First-principles data

cubic Y2O3 in Ia-3, Zr on Y's site, on the Y site with 6 O neighbours at a mean 2.28 Å, net spin 1 μB at charge 0 and 0 μB at charge -1, in a metastable form at charge -1; HSE06 (remark: a lower electronic state was found; such values missed their lab check); lattice relaxation energy in charge state 0, starting from the relaxed structure of charge state -1 1.07 eV; Huang-Rhys parameter for charge state 0, from the relaxed geometry of charge state -1 33; effective vibrational energy ħΩ of the charge 0 state along the 0/-1 configuration coordinate 27 meV; lattice relaxation energy in charge state -1, starting from the relaxed structure of charge state 0 0.93 eV; Huang-Rhys parameter for charge state -1, from the relaxed geometry of charge state 0 26; effective vibrational energy ħΩ of the charge -1 state along the 0/-1 configuration coordinate 29 meV
a shorted capacitor of wurtzite Zn0.67Mg0.33O (0001) between V-ended VN(111) electrodes, 8 cation planes thick, ordered alloy with zigzag chains of the rarer cation, rock-salt VN strained to fit the film, single domain; r2SCAN+rVV10 (remark: the same calculation in HSE06 missed its lab check; an electrode reconstructed; an interface reacted; carriers spilled into the film in r2SCAN+rVV10, so barriers and fields reflect a pinned band edge, not the interface); electron barrier height for polarization directed away from the interface -1.25 eV; conduction-band offset from the electrode Fermi level (P toward the interface) 0.55 eV; hole injection barrier at the electrode from which the polarization points away 3.36 eV; p-type Schottky barrier with polarisation pointing towards the interface 1.56 eV
reaction Ru(cymene)* → Ru* + cymene* on Ru(10-15), cymene: p-cymene; harmonic transition-state theory on RPBE//rev-vdW-DF2 (remark: an adsorbate's ring lies on the surface, and has nearly left its metal; DFT didn't follow the whole path; an earlier saddle may be higher); log10 of the forward rate coefficient in s⁻¹ at 200 °C 0.3; log10 of the forward rate coefficient in s⁻¹ at 300 °C 2.7; log10 of the forward rate coefficient in s⁻¹ at 400 °C 4.3
monoclinic HfO2 with a fluorinated (001) face carrying bridging fluorine at an areal density of 7.6 nm⁻², O atom (bonded to H and C, and to Hf of the surface; donating an H bond to O) of intact adsorbed EtOH, at a coverage of 0.95/nm²; HSE06 ΔSCF on r2SCAN+rVV10 geometries (remark: not checked against measurements; one of several forms of this termination; the surface is metastable, as it has a lower form); O 1s core-level binding-energy shift from O bonded to H and C in ethanol vapor 0.41 eV
Si(001)-(2×1):H surface, band of the Si-B stretch of BH2 bonded to two Si (mixed with the wag of BH2 bonded to two Si; the higher in wavenumber of 2 such; one mode per cell) at the reacting site after the step BH3(g) + H* → BH2* + H2(g) (at a surface Si atom), supercell cross-section 2.4 nm²; r2SCAN+rVV10 (remark: not checked against measurements; other bonds also changed, which the equation doesn't show; the product may have lower forms); infrared band strength per cell for out-of-plane polarisation 0.6 km/mol
Ti substituting for Co at the coincidence interface of Si-terminated CoSi2(111) with N-terminated WC-type TaN(0001), interfacial solute density of one atom per 0.86 nm², 7:12 surface cells in coincidence at 10.9°, TaN side strained by -2.2% and -2.2%; r2SCAN (remark: not checked against measurements; an idealized interface, with no sites tried inside the TaN; a lower structure may exist; the clean interface may be only metastable; the conductor would break within itself first; the fracture surfaces are metastable); free-surface segregation energy from its most stable form, off the lattice sites beside an empty Co site, in bulk CoSi2 (negative if bound) (solute on the CoSi2 fracture surface) -0.39 eV
(111) face of TiN with a full O adlayer, one-third H-capped, occupying the positions of the missing next N layer, N atom (in C12H35HfN4; bonded to H, 2 C and Hf; donating an H bond to O; one of 3 alike) of reacted Hf(NEtMe)4 (turned into C12H35HfN4 (with H3 from the slab, on O)), at a coverage of 0.62/nm²; r2SCAN on r2SCAN+rVV10 geometries (remark: an idealized termination; other products may be lower); ground-state Bader charge of N -1.29 e; difference between the highest and lowest initial-state N 1s shifts of like atoms 0.12 eV
amorphous Ga-Zn oxide (Ga:Zn = 5:1), Ga atom (neighbours O at 1.83, 1.83, 1.84 and 1.85 Å; nearest metal Ga at 2.79 Å; 3.03 Å from the defect) at interstitial H (charge +1; as a hydroxyl; nearest metals Ga at 2.4 Å, Ga at 2.5 Å, Ga at 2.9 Å, Ga at 3.0 Å and Ga at 3.0 Å); HSE06 on r2SCAN geometries (remark: such values missed their lab check; a learned potential made the glass); ⁷¹Ga QCC (C_Q) -15.7 MHz; EFG asymmetry parameter η 0.81
substitutional Cl on the O site in amorphous Ga-Zn-O (Ga:Zn = 1:2); HISS (remark: a learned potential made the glass; not checked against measurements; a lower hop is often missed; one hop doesn't show how mobile it is); std. dev. over sites of the minimum single-hop Cl migration energy, charge state +1 0.65 eV
wet-etch step in which aqueous F⁻ breaks the Hf-N bond of HfF3-NHHf(OH)3 (a surface cluster model of surface-oxidized hafnium nitride), 3 additional explicit waters, etchant concentration 1 mol/L, via initial coordination of the entering group to the metal; ωB97M-V/SMD//B3LYP-D4 (remark: this method missed its lab check; the change with temperature is unreliable; the metal has fewer neighbors than in many solids, so may react far more easily than its film; the metal may hold too few waters; ωB97M-V's barriers on metals are below measured ones; forms with a further bridge, which can be much lower, were left out); free energy of activation ΔG_act (80 °C, max. rise from reactants or any prior minimum) 99.3 kJ mol⁻¹; log10 k (Eyring, per bond, k in s⁻¹, 80 °C, 1 M etchant) -1.8
second transition state for Ga–N bond cleavage in GaCl2(H2O)-NHGa(OH)2(H2O) (GaN cluster model) by HF in aqueous solution, 3 further explicit waters, etchant at 1 mol/L, a path on which the metal first binds the new group; at this point: Ga-N breaks; B3LYP-D4/C-PCM; r(Ga–N_leaving) 3.152 angstrom; abs(ν_imag) 68 1/cm
bare tetragonal SrTiO3(001), TiO2-ended, recoil ejection of Sr from the surface, outward normal impulse on the strontium atom, bound to the surface via 12 oxygen neighbors and recessed 1.85 Å from the highest atom, recoil energy 21.69 eV, one trajectory in a 1.21 nm² cell at 0 K; r2SCAN molecular dynamics; local magnetic moment in the atomic spheres of the Sr at 61.48 fs 0.00 μB; local magnetic moment in the atomic spheres of the Sr at 69.83 fs 0.00 μB; local magnetic moment in the atomic spheres of the Sr at 80.58 fs 0.00 μB; local magnetic moment in the atomic spheres of the Sr at 90.57 fs 0.00 μB; local magnetic moment in the atomic spheres of the Sr at 104.59 fs 0.04 μB; local magnetic moment in the atomic spheres of the Sr at 121.5 fs 0.05 μB